According to r2SCAN+rVV10, Rb$_3$Ce$_3$ThSe$_8$ (rubidium cerium thorium selenide) (space group #166) has a number of 5f electrons per thorium atom in filled states of 0.6, an occupied Th 5f band centre relative to the VBM of -2.09 eV, a number of 4p electrons per selenium atom in filled states of 4.7 and an occupied Se 4p band centre relative to the VBM of -2.63 eV.

According to r2SCAN+rVV10, Rb2LiAs (space group Cmcm) has an electron density-of-states effective mass of 0.20 m_0, a 300 K effective density of conduction-band states N$_C$ of 2.2e+18 cm^-3, an energy of the next conduction band above the lowest one of 0.75 eV, a m$_h$ of 4.6 m_0, a density of states effective mass of holes of 13 m_0 and a valence band effective density of states N$_v$ at room temperature of 1.2e+21 cm^-3.